As substituting for Te (site 2 of 5) in Sb4STe5 [Pm] (1 in 20) was studied in MACE-MPA-0+D3(BJ) (machine-learned potential), where its energy of substitution equals 0.69 eV. A palladium atom occupying a ruthenium lattice site in Ge$_2$RuV$_5$ [P$\bar{4}$m2] (1 of 4 replaced) was studied in vdW-DF-cx (remark: doubtful: it includes the strain energy of another functional's geometry), where its energy of substitution equals 0.85 eV. Within PET-OMat-S (machine-learned potential), a cobalt atom occupying a nickel lattice site (next to 8 Ni and 4 Pt) in FeNi$_{12}$Pt$_3$ [Fmmm] (1 of 24 replaced) is found to have an energy of substitution of 0.03 eV. Ta substituting for Hf in HfGe2 [P3212] (1 in 9) was studied in HSE06 hybrid DFT, where its energy of substitution equals 0.43 eV.